{"formula": "CaMgRh", "sg": "Pnma, #62", "xc": "r2SCAN", "electric field gradient Vzz at Ca [×10²¹ V/m²]": 1.09, "EFG asymmetry parameter η at the Ca site": 0.05, "Ca quadrupolar coupling magnitude [MHz]": 1.08, "highest pure quadrupole resonance frequency of calcium [MHz]": 0.231, "electric field gradient Vzz at Mg [×10²¹ V/m²]": -0.52, "EFG asymmetry parameter η at the Mg site": 0.12}
{"formula": "Ra3RhO6", "sg": "C2/m, #12", "xc": "r2SCAN", "electric field gradient Vzz at Rh [×10²¹ V/m²]": -1.53, "EFG asymmetry parameter η at the Rh site": 0.07}
{"formula": "Y3Ga4Ge2", "sg": "P-62m, #189", "xc": "r2SCAN", "electric field gradient Vzz at Y [×10²¹ V/m²]": 1.87, "EFG asymmetry parameter η at the Y site": 0.48, "electric field gradient Vzz at Ge [×10²¹ V/m²]": -10.9, "EFG asymmetry parameter η at the Ge site": 0.00, "Ge quadrupolar coupling magnitude [MHz]": 51.4, "highest pure quadrupole resonance frequency of germanium [MHz]": 8.57}
{"formula": "K2AgS8O26", "sg": "P-1, #2", "xc": "r2SCAN", "electric field gradient Vzz at K [×10²¹ V/m²]": 1.28, "EFG asymmetry parameter η at the K site": 0.67, "K quadrupolar coupling magnitude [MHz]": 1.87, "highest pure quadrupole resonance frequency of potassium [MHz]": 1.00, "electric field gradient Vzz at Ag [×10²¹ V/m²]": -2.60, "EFG asymmetry parameter η at the Ag site": 0.60}
{"formula": "GdBi3O4Cl4", "sg": "Pmm2, #25", "xc": "r2SCAN+rVV10", "electric field gradient Vzz at Gd [×10²¹ V/m²]": 9.19, "EFG asymmetry parameter η at the Gd site": 0.37, "Gd quadrupolar coupling magnitude [MHz]": 282, "highest pure quadrupole resonance frequency of gadolinium [MHz]": 144}
{"formula": "Ag2Rh2TiS6", "sg": "C2/m, #12", "xc": "r2SCAN", "electric field gradient Vzz at Ag [×10²¹ V/m²]": 8.85, "EFG asymmetry parameter η at the Ag site": 0.42, "electric field gradient Vzz at Rh [×10²¹ V/m²]": -0.59, "EFG asymmetry parameter η at the Rh site": 0.16, "electric field gradient Vzz at Ti [×10²¹ V/m²]": -1.80, "EFG asymmetry parameter η at the Ti site": 0.44}
{"formula": "C16H12I2MnN8", "sg": "C2/c, #15", "xc": "r2SCAN+rVV10", "electric field gradient Vzz at Mn [×10²¹ V/m²]": -0.54, "EFG asymmetry parameter η at the Mn site": 0.56, "Mn quadrupolar coupling magnitude [MHz]": 4.34, "highest pure quadrupole resonance frequency of manganese [MHz]": 1.23, "electric field gradient Vzz at I [×10²¹ V/m²]": 17.2, "EFG asymmetry parameter η at the I site": 0.18}
{"formula": "SrPd2GaGe", "sg": "P4/nmm", "xc": "r2SCAN", "electric field gradient Vzz at Sr [×10²¹ V/m²]": 1.34, "EFG asymmetry parameter η at the Sr site": 0.00, "Sr quadrupolar coupling magnitude [MHz]": 9.90, "highest pure quadrupole resonance frequency of strontium [MHz]": 1.65, "electric field gradient Vzz at Ga [×10²¹ V/m²]": -2.84, "EFG asymmetry parameter η at the Ga site": 0.00}